First-principles data

La3FeAl2O9 (P4/mmm), -2.4% biaxial strain in the (001) plane by PET-OMat-S (machine-learned potential) => elastic strain energy 15.36 meV/atom, average in-plane stress (σxx + σyy)/2 (tensile > 0) -9.770 GPa
trigonal CuLuNBr (P3m1, No. 156) by DFT-PBEsol (remark: without LO-TO splitting) => highest Γ-point phonon frequency 615 1/cm
trigonal ordered Cd0.25Zn0.75S (P3m1, No. 156), +2% biaxial (0001) strain at constant perpendicular cell length by TPSS => orientationally averaged effective hole mass (harmonic average) 0.502 m0
Nb, ε_biax = -1.5% in the (001) plane by DFT-PBE => calculated energy gap 0.0 eV [lab value: unstrained Nb (Im-3m): band gap 0 eV (a metal, no gap)]